DFT results

| Compound | Space group | Case | Theory | Remark | Result |
|---|---|---|---|---|---|
| (Ga, F) co-substituted perovskite SrHfO3 (1 Ga on Hf sites and 1 F on O sites per 8 formula units) | - | most favorable arrangement found, cell and ions relaxed, space group P1, referred to pseudo-cubic axes a ≤ b ≤ c | r2SCAN+rVV10 | this method missed its lab check | ω_soft (E ∥ a) 248 cm^-1; soft-mode frequency (E ∥ b) 255 cm^-1; soft-mode frequency (E ∥ c) 191 cm^-1; soft-mode fraction of the ionic dielectric tensor component ε_ion,aa 0.09; b-axis soft-mode contribution normalized to the b-axis ionic dielectric constant 0.10; soft-mode fraction of the ionic dielectric constant along c 0.14 |
| (110) twin grain boundary in monoclinic ZrO2 | - | - | r2SCAN | a lower structure may exist | shortest distance between two oxygen atoms 2.50 Å; minimum O–Zr interatomic distance 2.02 Å; shortest distance between two zirconium atoms 3.32 Å |
| amorphous-phase InGaZnO4 | - | O atom (bonded to 1 In and 2 Ga; to 1 In, 1 Ga and 1 Zn without the defect; 2.71 Å from the defect) at interstitial H (charge -1; as H on metal; nearest metals Zn at 1.7 Å, In at 1.9 Å, Zn at 2.6 Å, Zn at 3.4 Å and Ga at 3.4 Å) | LAK on r2SCAN geometries | such values missed their lab check; a learned potential made the glass; usually not the lowest form at this charge | C_Q(¹⁷O) 3.57 MHz |
| the reaction Rh(CH2CHCH2)3* → Rh(CH2CHCH2)2(CH2CHCH)* + H* on Rh(111) | - | - | harmonic transition-state theory on optB88-vdW//rev-vdW-DF2 | the same calculation in rev-vdW-DF2 missed its lab check on barriers; it probably has a faster way to split | log10 kf(200 °C) in s⁻¹ 7.1; log10 kf(300 °C) in s⁻¹ 8.1; log10 kf(400 °C) in s⁻¹ 8.9; log10 of the site-normalized backward rate constant in s⁻¹ at unit coverages, 300 °C -11.8; log10 of the reactive sticking coefficient at 300 °C 0.0 |
| H/Ge(110) (H-capped everywhere but the reacting site) | - | band of the Ge-H stretch of GeH bonded to three Ge (one mode per cell) at the reacting site before the step SiH2Cl2(g) → SiHCl2* + H* (at two bonded surface atoms (bare Ge and bare Ge)), 1.4 nm² surface cell | rev-vdW-DF2 | - | harm. freq. 1924 cm^-1 |
| reactant complex of the gas-phase oxygen transfer Ir(acac)(CO) + N2O → IrO(acac)(CO) + N2 | - | singlet; acac: acetylacetonate | PW6B95-D3(BJ)//ωB97X-D3(BJ) | not checked against measurements; strong spin-orbit coupling is left out | relative enthalpy at 298 K (vs. separated reactants) -89.8 kJ mol⁻¹ |
| amorphous-phase Ga2O3 | - | Ga atom (bonded to 4 O; 3.79 Å from the defect) at an O vacancy holding one H (charge -1; as H on metal; the missing O was bonded to 3 Ga; nearest metals Ga at 1.8 Å, Ga at 1.9 Å, Ga at 2.4 Å, Ga at 3.3 Å and Ga at 3.6 Å) | HSE06 on r2SCAN geometries | such values missed their lab check; a learned potential made the glass; metals trap two of the electrons, and in HSE06 such forms are almost never as stable as charge +1; the sign means little, as η is near 1 | ⁷¹Ga NMR quadrupolar coupling parameter C_Q -19.3 MHz |
| Ti at the coincidence interface of Rh(111) with Ta-terminated WC-type TaN(0001) | - | one solute atom per 1.00 nm², matched at 16:13 surface cells, rotated by 13.9°, TaN strained by 1.5% and 1.5% | RPBE | the same calculation in r2SCAN missed its lab check; an idealized interface, with no sites tried inside the TaN; the conductor would break within itself first | change in Griffith work of interfacial separation per solute atom (Rice-Wang, negative if embrittling), solute on the TaN fracture surface 2.05 eV |
| Mo(110)/a-Al2O3/Mo(110) (+6.2 O/nm²) | - | Mo atom (bonded to 14 Mo at 2.68 to 3.24 Å; 4.4 Å into the electrode from the electrode's outer plane) in a stack | PBEsol ΔSCF on r2SCAN geometries | atoms' shifts narrowly missed their lab check; one small model of the interface; the stack has a lower, rebuilt form | Mo 3d5/2 XPS peak position in binding energy (EF = 0, calibrated to one measured peak) 228.13 eV; relative Mo 3d binding energy (mean line inside the electrode set to zero) 0.00 eV; ΔEB(Mo 3d, initial state) relative to the electrode interior mean 0.00 eV; final-state contribution to the Mo 3d core-level shift relative to the mean line inside the electrode 0.00 eV |
| bare Ru(0001) | - | reaction Hf(NMe2)4 → C8H23HfN4* + H* (by C-H scission; Hf(NMe2)4 = tetrakis(dimethylamido)hafnium) at a full inhibitor layer of methoxytrimethylsilane (bound by SiMe3(OMe) → SiC4H11O* + ½ H2; 2.5 per nm²), 1.57 nm² cell, gas at 10 Pa | transition-state theory on optB88-vdW//r2SCAN+rVV10 | not checked against measurements; assumes that the H is carried off; with estimated vibrations | common logarithm of the net per-site reaction rate in s⁻¹ at 150 °C, competition from other reactions ignored -6.7; common logarithm of the net per-site reaction rate in s⁻¹ at 250 °C, competition from other reactions ignored -6.7; common logarithm of the net per-site reaction rate in s⁻¹ at 350 °C, competition from other reactions ignored -6.7 |
| cubic Al | Fm-3m | freestanding 2.99 nm thick membrane with (100) surface orientation, made, 15 ML, T = 300 K, I ∥ [011] | r2SCAN | not checked against measurements | ballistic electrical conductance per unit transverse length 48.8 G₀/nm; Sharvin conductance per unit area 1.26 ×10¹⁵ S/m²; ballistic conductance per unit area relative to bulk 0.920; relative conductivity σ/σ_bulk (constant-τ approximation, same τ for both) 0.870 |
| monoclinic lanthanum osmium carbide (La7Os4C9) | C2/m | r2SCAN-relaxed structure, b < c < a | r2SCAN + SOC | - | Fermi velocity averaged over the Fermi surface 1.80 ×10⁵ m/s |